{"compound": "MgZrZn", "space_group": "P4/nmm", "system": "+4.5% shear strain between [100] and [001]", "method": "r2SCAN", "theoretical E_gap [eV]": 0.0}
{"compound": "Sc4CoCu2Ga", "space_group": "R-3m", "system": "under biaxial strain of -1.2% in the (10-10) plane", "method": "HSE06", "theoretical E_gap [eV]": 0.0}
{"compound": "CsRb2Au3Sb2", "space_group": "R-3m", "method": "HSE06", "theoretical E_gap [eV]": 1.7}
{"compound": "H-type La2Si2O7", "method": "PBEsol", "theoretical E_gap [eV]": 4.8}
{"compound": "Mg2HgZnS4", "space_group": "Cm", "method": "HSE06", "theoretical E_gap [eV]": 2.4}
{"compound": "AgInGa5", "space_group": "P4/mmm", "system": "under biaxial strain of -2.4% in the (110) plane", "method": "HSEsol+SOC", "theoretical E_gap [eV]": 0.0}
{"compound": "LaPd2Ga", "space_group": "P63/mmc", "method": "BEEF-vdW", "theoretical E_gap [eV]": 0.0}
{"compound": "Au4AgCuAl2", "space_group": "R-3m", "system": "under +2.25% shear between [11-20] and [1-100]", "method": "PBEsol", "theoretical E_gap [eV]": 0.0}
{"compound": "Sr2TaNO3", "space_group": "Immm", "system": "at a pressure of 8 GPa", "method": "HSE06", "theoretical E_gap [eV]": 1.7}
{"compound": "MgPtGa", "space_group": "P-6m2", "method": "HSEsol", "theoretical E_gap [eV]": 0.0}
{"compound": "Fe2RuNi2Cu", "space_group": "C2", "system": "spins parallel", "method": "vdW-DF2", "theoretical E_gap [eV]": 0.0}
{"compound": "NaLaHf2O6", "space_group": "P4/mmm", "method": "AM05", "theoretical E_gap [eV]": 3.6}
{"compound": "CaZrSeO6", "space_group": "P312", "system": "using the CaZrTeO6 cell parameters", "method": "DD-r2SCANH", "theoretical E_gap [eV]": 4.4}
{"compound": "Y2ScGaN4", "space_group": "Pmm2", "method": "PBEsol", "theoretical E_gap [eV]": 0.5}
{"compound": "MnPt3", "space_group": "P4/mmm", "system": "under biaxial strain of +2.4% in the (001) plane", "method": "r2SCAN", "theoretical E_gap [eV]": 0.0}
{"compound": "Na2LaBiSe4", "space_group": "P2/m", "method": "r2SCAN0", "theoretical E_gap [eV]": 3.0}